Calculated properties

According to HSE06 on r2SCAN geometries, an H atom (neighbours Ga at 1.59 Å (which has 4 O), In at 2.01 Å (5 O); nearest O at 2.37 and 2.54 Å) at an O vacancy holding one H (charge -1; as H on metal; the missing O was bonded to 3 In and 1 Ga; nearest metals Ga at 1.7 Å, In at 1.8 Å, In at 2.5 Å, Ga at 3.6 Å and Ga at 3.7 Å) in In-Ga-O in the amorphous phase (In:Ga at. ratio 1:1) (remark: such values missed their lab check, which had only other elements; a learned potential made the glass; metals trap two of the electrons, and in HSE06 such forms are almost never as stable as charge +1) has a ²H QCC (C_Q) of 0.076 MHz and a quadrupolar asymmetry parameter ηQ of 0.16.
According to HSE, Si on Al's site next to a vacancy of Al in θ-Al2O3 (space group C2/m) (in its lowest form at each charge) (remark: not checked against measurements) has an algebraically smallest eigenvalue of Pij, the elastic dipole tensor, in the -2 charge state with EF at the valence-band edge (positive if the crystal expands) of -19.2 eV, a median eigenvalue of Pij for q = -2 and EF = Ev (positive = lattice expansion) of 0.8 eV and a largest principal elastic dipole component, q = -2, Fermi level referenced to and set at the VBM (positive sign for lattice dilation) of 6.6 eV.
According to LDA, MgO:Sr (rock salt, 4 Sr_Mg in 16 f.u.) (one fully relaxed SQS supercell, Cm symmetry, apc ≤ bpc ≤ cpc) (remark: not checked against measurements; the cell is polar, so this may be a frozen ferroelectric's response; includes local shifts around the defects) has an ionic polarisation using formal charges of 5.9 μC/cm².
At the optB88-vdW//rev-vdW-DF2 level, cleavage of chlorine from surface-bound AlH3Cl, with AlH3 and Cl both staying adsorbed, on RuAl(100) terminated by aluminum (remark: the same calculation in rev-vdW-DF2 missed its lab check) shows an activation energy from the adsorbed reactant of 0.64 eV.
According to r2SCAN+rVV10, the reaction C2H2(g) → C2H2* (addition to dangling bonds; one C atom bonds to each site) at two neighbouring rebonded atoms at a step's foot (bare Si and bare Si) on stepped silicon (001)-(2×1) surface, rebonded SB edge structure, all other surface sites capped by H (periodic surface cell, 4.73 nm²) (remark: one of the step's bonds has already formed) has a change in zero-point energy on adsorption, before reaction of 0.04 eV.
According to transition-state theory on rev-vdW-DF2//r2SCAN+rVV10, MoF6 adsorbed on a full inhibitor layer of acetic acid (bound by AcOH + NH2* → C2H3O2* + NH3; 4.3 per nm²), less one molecule per cell, on amorphous Si3N4 with 4.3 NH2 and 4.3 NH per nm² (1.16 nm² cell) (remark: not checked against measurements; one patch of a glass that a learned potential made; the slab has a lower form; with estimated vibrations) has a decadic logarithm of the molecular desorption rate constant in s⁻¹ at 250 °C of 12.3.
According to ωB97M-V/SMD//B3LYP-D4, Si–N bond cleavage by aqueous OH⁻ in the silicon nitride cluster model Si(NH2)(OH)2-N(SiH3)2 (3 extra explicit H2O, [etchant] = 1 M, associative pathway) (remark: this method missed its lab check; ωB97M-V's Si-N barriers are far below those from measured etch rates) has an in vacuo electronic energy contribution to the free energy of activation at 25 °C of 88.3 kJ/mol, a solvation part of ΔG_act (continuum model, T = 25 °C) of -41.2 kJ/mol, a vibrational zero-point term in the activation Gibbs energy at T = 25 °C of 1.0 kJ/mol, a thermal correction to ΔH‡ at 25 °C (ZPE not included) of -1.4 kJ/mol and a -TΔS term in the Gibbs free energy barrier at 25 °C of 3.1 kJ/mol.
At the a mean-field microkinetic model on r2SCAN+rVV10//rev-vdW-DF2 (worse than guessing on published processes) level, thermal atomic layer deposition of molybdenum on Mo(110) from Mo(ethylbenzene)2 with HCOOH as the co-reactant (doses: 10 Pa for 2 s then 100 Pa for 10 s, with 5 s purges, PhEt: ethylbenzene) (remark: this model missed its lab check; the model has no sink for the precursor's carbon, so any that stays limits growth; saturation is unsure, as dense layers rebuild the surface; no growth of Mo, with solid MoO2 favoured; that may be false, as this functional puts deposition too far uphill) shows a net Mo GPC at 100 °C of 0.00 atoms/nm².
At the ωB97X-D3(BJ) level, gaseous nPr⁻ (singlet, anion of: propyl radical) (remark: the ion is at best metastable) shows a zero-point energy of 2.370 eV.
According to RPBE//rev-vdW-DF2, the reaction SiCl* → Cl* + Si* on Ru/Si-terminated CsCl-type RuSi(110) (remark: not checked against measurements) has a reaction energy relative to isolated adsorbed species, without coadsorbate interactions of 1.00 eV.
At the PBE0-D3(BJ)//ωB97X-D3(BJ) level, the gas-phase dissociative ionization e⁻ + CoOI2 → CoOI⁺ (rearranged) + I + 2 e⁻ (remark: not checked against measurements; includes a large, rough spin-orbit shift; a ground state's spin is unsure; an electronic state is unsure) shows a 0 K thermochemical threshold energy of 10.22 eV.
At the PBEsol on rescaled r2SCAN geometries level, the point defect H(i) in tetragonal Al3 Ti1 (space group I4/mmm) (H2 partial pressure of 1 bar, provided no compound precipitates) (remark: not checked against measurements) shows a common logarithm of the equilibrium H-to-host atom ratio in solid solution at 100 °C of -3.1, a common logarithm of the equilibrium H-to-host atom ratio in solid solution at 400 °C of -3.3 and a common logarithm of the equilibrium H-to-host atom ratio in solid solution at 800 °C of -3.3.
At the r2SCAN on r2SCAN+rVV10 geometries level, one N2 molecule in HfO2 in the amorphous state (diffusion bottleneck in a single cell, its center 1.59 Å from the closest atom of the guest-free glass, closest contact d(N–Hf) = 2.22 Å) (remark: not checked against measurements; a learned potential made the glass; bonds of the glass change; for the intact gas, which may also react with the glass; the gas only turns or shifts at the saddle; a lower path may be missing) shows an ETS − E_gas for permeation (TS: highest point of the easiest path through the glass, gas: free-gas reference state) of 5.08 eV and a diffusion energy barrier ΔE_diff (top of the easiest pathway through the glass, with the lowest-energy site as zero) of 3.49 eV.
At the scalar-relativistic r2SCAN level, the isolated neutral Na–Au diatomic system (lowest-energy electronic solution found) shows an energy of the next electron configuration found above the lowest at 0.25 Å separation of 0.36 eV, an energy of the next electron configuration found above the lowest at 0.3 Å separation of 0.40 eV, an energy of the next electron configuration found above the lowest at 0.4 Å separation of 0.65 eV, an energy of the next electron configuration found above the lowest at 0.45 Å separation of 0.62 eV, an energy of the next electron configuration found above the lowest at 0.8 Å separation of 0.99 eV and an energy of the next electron configuration found above the lowest at 0.9 Å separation of 0.56 eV.
According to HSE06-D3(BJ)//r2SCAN+rVV10, RuO4 adsorbed on a full inhibitor layer of acetic acid (bound by AcOH + OH* → C2H3O2* + H2O; 3.4 per nm²), less one molecule per cell, on amorphous SiO2 with 4.1 OH per nm² (1.45 nm² cell) (remark: not checked against measurements; one patch of a glass that a learned potential made; the slab has a lower form) has an adsorption energy of the intact molecule, negative when bound of -0.54 eV.
At the r2SCAN+rVV10//rev-vdW-DF2 level, an atomic F adlayer on the Si-terminated ZrSi2(021) surface (c < a < b) (cell cross-section 0.92 nm^2) (remark: not checked against measurements; the surface itself rearranges) shows an adsorbate formation energy averaged over the layer, 6.6 nm⁻², with the chemical potential set by F2(g) of -4.35 eV, an adsorbate formation energy averaged over the layer, 10.9 nm⁻², with the chemical potential set by F2(g) of -4.30 eV and an adsorbate formation energy averaged over the layer, 13.1 nm⁻², with the chemical potential set by F2(g) of -4.27 eV.